Calculated properties

| formula | space group | case | functional | remark | result |
|---|---|---|---|---|---|
| In2PSb(010) surface | #8 | 4.4 Å thick layer | HSE06 | - | ionisation energy 5.43 eV |
| hexagonal close-packed Ti | - | substitutional Fe atom, 1 of 36 replaced | PBEsol | - | substitution energy E_sub 0.48 eV |
| Y2Sc2GaN5 | #166 | Pb atom occupying a Sc lattice site, 1 of 6 replaced | PET-OMat-S (machine-learned potential) | - | substitution energy E_sub 6.36 eV |
| Mg2Cd2S3Te | #65 | - | mBEEF | - | density of states N(E) averaged over approximately E_F ± 0.4 eV 0.073 states/eV per atom |
| BeZn3Se4(100) surface | #121 | 8.3 Å thick layer | HSEsol | - | ionisation energy 6.53 eV |
| RbLiCl2 | Cmcm | Se substituting for Cl (4-fold site), 1 in 24 | PBEsol | - | net μ_spin per cell 1 Bohr magnetons; maximum spin magnetic moment on a single atom 0.579 Bohr magnetons |
| Rb2KMnF6 | #87 | O atom occupying a F lattice site (4-fold site), 1 of 18 replaced | r2SCAN+rVV10 | - | substitution energy E_sub 2.16 eV |
| La2NiPtO6(010) surface | #14 | 5.7 Å thick layer | PBEsol | - | maximum spin magnetic moment on a single atom 0.631 Bohr magnetons |
| Cu3InO6 | #65 | Ag atom occupying a Cu lattice site (4-fold site), 1 of 9 replaced | PBEsol | - | density of states N(E) averaged over approximately E_F ± 0.4 eV 0.611 states/eV per atom; spin polarization near E_F -0.44 %; net μ_spin per cell 2.136 Bohr magnetons; maximum spin magnetic moment on a single atom 0.321 Bohr magnetons |
| La2Au4AgGe3 | #115 | - | PBEsol | - | density of states N(E) averaged over approximately E_F ± 0.4 eV 0.442 states/eV per atom |
| Ti3NbRu4(110) surface | #123 | 8.7 Å thick layer | r2SCAN+rVV10 | - | electron work function 4.66 eV |
| Zr4C2TeSe | #187 | - | PBEsol | without LO-TO splitting | maximum zone-center phonon frequency (no LO-TO splitting) 547 cm-1 |
| Hf3ZrSe8 | #166 | - | r2SCAN+D3(BJ) | - | C33 34.57 GPa; C44 4.40 GPa; alloy formation enthalpy from the R-3m parent compounds ZrSe2 and HfSe2 0.601 meV per atom; VRH Poisson's ratio 0.272 |
| Ta3W2 | #139 | Mo atom occupying a W lattice site, 1 of 10 replaced | HSE06 | - | substitution energy E_sub -0.25 eV |
| ScZr2Ni2(101) surface | #127 | 10.4 Å thick layer | vdW-DF3-opt2 | doubtful: it includes the strain energy of another functional's geometry | surface energy per unit area 1.95 J/m^2 |
| V2W5 | - | (001)-cut slab, ~14 Å thick ({310} of the parent cubic lattice), outermost W replaced by Ta | PBEsol | - | electron work function 3.81 eV |